{"compound": "4H-silicon carbide", "space_group": "P6₃mc, no. 186", "system": "magnesium at the silicon position complexed with arsenic at the silicon position (Mg_Si–As_Si), lowest-energy structure taken separately for each charge", "method": "DD-r²SCAN", "remark": "not checked against measurements", "relaxation volume (charge -1, Fermi level at the valence band top) [Å³]": 9.5, "relaxation volume (charge -1, Fermi level at the conduction band bottom) [Å³]": 9.0, "slope of the formation energy with tensile biaxial strain in the (001) plane (charge -1, Fermi level at the valence band top) [meV/%]": -235, "slope of the formation energy with tensile strain under uniaxial stress along [100] (charge -1, Fermi level at the valence band top, minimum over orientations) [meV/%]": -96, "slope of the formation energy with tensile strain under uniaxial stress along [100] (charge -1, Fermi level at the valence band top, maximum over orientations) [meV/%]": -92}
{"compound": "HfO2", "space_group": "Pca21", "system": "Si on Hf's site next to Ti on Hf's site, in its lowest form at each charge", "method": "HSE06", "remark": "not checked against measurements", "relaxation volume (charge -1, Fermi level at the valence band top) [Å³]": -4.5, "relaxation volume (charge -1, Fermi level at the conduction band bottom) [Å³]": -5.9}
{"compound": "hexagonal La2O3", "space_group": "P-3m1", "system": "Hf on La's site next to Y on La's site, in its lowest form at each charge", "method": "r2SCAN", "remark": "not checked against measurements", "relaxation volume (charge +1, Fermi level at the valence band top) [Å³]": -9.9, "relaxation volume (charge +1, Fermi level at the conduction band bottom) [Å³]": -9.6, "slope of the formation energy with tensile biaxial strain in the (001) plane (charge +1, Fermi level at the valence band top) [meV/%]": 240, "slope of the formation energy with tensile strain under uniaxial stress along [100] (charge +1, Fermi level at the valence band top, minimum over orientations) [meV/%]": 41, "slope of the formation energy with tensile strain under uniaxial stress along [100] (charge +1, Fermi level at the valence band top, maximum over orientations) [meV/%]": 51}
{"compound": "cubic zinc telluride (ZnTe)", "space_group": "F-43m, no. 216", "system": "tellurium divacancy (V_Te–V_Te), lowest-energy structure taken separately for each charge", "method": "HSE06", "remark": "the pair may not be bound; not checked against measurements", "relaxation volume (charge +4, Fermi level at the valence band top) [Å³]": 72.0, "relaxation volume (charge +4, Fermi level at the conduction band bottom) [Å³]": 142.1, "slope of the formation energy with tensile biaxial strain in the (001) plane (charge +4, Fermi level at the valence band top, minimum over orientations) [meV/%]": -202, "slope of the formation energy with tensile biaxial strain in the (001) plane (charge +4, Fermi level at the valence band top, maximum over orientations) [meV/%]": -192, "slope of the formation energy with tensile strain under uniaxial stress along [110] (charge +4, Fermi level at the valence band top, minimum over orientations) [meV/%]": -100, "slope of the formation energy with tensile strain under uniaxial stress along [110] (charge +4, Fermi level at the valence band top, maximum over orientations) [meV/%]": -88}